Q: What does rVV10 give for Sn2Ge2Se2TeS in No. 6 (superlattice with 1/1 periodicity)?
A: The calculated bandgap energy is 0.74 eV.

Q: What does AM05 give for HfZrTi2Nb2N6 in No. 156 (superlattice with 1/1 periodicity)?
A: The volume is 10.5 Å³ per atom.

Q: What does PBE+D3(BJ)-ATM give for a nanosheet of MoSTe (two monolayers in the same orientation, tellurium above sulfur) (remark: doubtful)?
A: The workfunction is 5.87 eV.

Q: What does r2SCAN give for TaVC in No. 156 (remark: doubtful: it includes the strain energy of another functional's geometry)?
A: The enthalpy of formation is -0.60 eV/atom.

Q: What does PET-OMat-S (machine-learned potential) give for AlW2 in No. 69?
A: The G_Hill is 88.42 GPa, the E_Hill is 232.9 GPa and the highest Gamma-point phonon wavenumber of the calculated cell is 342.9 cm⁻¹.

Task: estimate the PBE result for Cu4CoNiSn2 in No. 12 (superlattice with 2/2 periodicity).
Answer: volume 13.9 Å³ per atom

Q: What does PBEsol give for a sheet of HfTe2 (two layers, parallel, Te over a deeper Te)?
A: The calculated bandgap energy is 0.00 eV.

Task: estimate the PBEsol result for Ca2Mg2As2IBr in No. 25 (superlattice with 1/1 periodicity).
Answer: calculated bandgap energy 0.98 eV